Calculated properties

Calculations on SnHfSiGeO7 [P1] with AK13 yield a mean electronic dielectric constant ε_∞ of 3.691 and a directionally averaged long-wavelength refractive index of 1.921.
Calculations on orthorhombic Mg₃Y₆CuNi₂ [Cmmm] with HSE06 yield a N(E) within ~0.4 eV of E_F of 0.561 states/eV per atom, a highest phonon frequency at q = 0 for the cell used in the calculation of 216.7 cm-1 and an energy of mixing ΔE_mix (reference states: MgY₂Cu and MgY₂Ni, both in space group P4/mmm) of -4.017 meV/atom.
Calculations on LaYSbO2 [I4mm] with r2SCAN yield a N(E) within ~0.2 eV of E_F of 0.150 states/eV per atom, a Drude plasma energy ħω_p averaged over directions of 4.390 eV, a basal-plane Drude plasma energy ħω_p of 5.374 eV, an ω_p ∥ c of 0.257 eV, a direction-averaged ρλ of 26.06 10⁻¹⁶ Ω m² and a bulk resistivity × MFP, basal plane of 17.39 10⁻¹⁶ Ω m².
Calculations on orthorhombic Rb₄Li₂BiSb [Amm2] (+3% [001] uniaxial strain, lateral dimensions fixed) with PBEsol yield an E_strain of 2.397 meV/atom and a stress along the uniaxial loading direction (positive for tension) of 0.634 GPa.
With HSE06, we obtain for rhombohedral In₂Ga₅As₆Sb [R3m] a calculated bandgap energy of 0.27 eV.
Calculations on tetragonal Zr₂AgAl [P4/mmm] (uniaxial [110] strain of +1.5%) with LDA (remark: doubtful: the average over energy may be far from the value at the Fermi level itself, and can even change the other way) yield a N(E) within ~0.2 eV of E_F of 0.752 states/eV per atom.
Calculations on rhombohedral Pd₂NiSn₄ [R3̄m] with optB86b-vdW yield a N(E) within ~0.2 eV of E_F of 0.387 states/eV per atom.
With r²SCAN+rVV10, we obtain for PbO2 [Pnma] a N(E) within ~0.4 eV of E_F of 0.531 states/eV per atom.
With HSE06, we obtain for Y2SeH4 [R-3m] (on the lattice of Y2SH4) a calculated E_g^dir of 2.207 eV.
Calculations on orthorhombic VWB₂ [Amm2] (under 10 GPa pressure) with PBEsol+SOC yield a N(E) within ~0.2 eV of E_F of 0.428 states/eV per atom.
Calculations on monoclinic Ti₃NbAl₄ [C2/m] with HSE06 yield a N(E) within ~0.2 eV of E_F of 0.491 states/eV per atom.
With BEEF-vdW, we obtain for Pt5Au [P4/mmm] (-1.2% biaxial strain in the (001) plane) (remark: without LO-TO splitting) a top zone-centre optical mode of 167 cm-1.
With LDA+U, we obtain for trigonal Mg₃Mn₂HgTe₆ [P3m1] (remark: not the ground state) a calculated bandgap energy of 0.63 eV.
With Stillinger-Weber (force field), we obtain for GaN [P42/mnm] an energy difference ΔE with respect to the wurtzite phase of 226.1 meV/atom.
With r2SCAN, we obtain for ε-triiron nitride a length of lattice vector a of 4.678 Å, a c lattice constant of 4.292 Å, a density of 7.413 g/cm³ and an average distance from each atom to its closest neighbor of 1.911 Å. Experimentally, it has a = 4.7, c = 4.38 Å (ε) and a density of 7.36 g/cm³.
Calculations on 1T-VS2 [P-3m1] with r²SCAN+D3(BJ) yield a N(E) within ~0.2 eV of E_F of 0.329 states/eV per atom, an average v_F of 1.527 10⁵ m/s, a spin polarization ratio near the Fermi energy of 67.85 % and a highest spin moment of any atom of 1.089 μ_B.